Computed values

aqueous [Ru(C6H5N3)2(H2O)4]³⁺, octahedral, doublet, ligand bound by 2 ring N, protonated at ring N ×2; ligand, in any protonation state: benzotriazole; B3LYP-D4/C-PCM with 12 explicit outer waters; Ru–N(ligand ring) bond length (mean) 2.030 angstrom; average Ru–OH₂ bond length 2.066 angstrom; number of hydrogen bonds donated to outer-sphere water molecules 10; number of solute–outer water hydrogen bonds with the solute as acceptor 1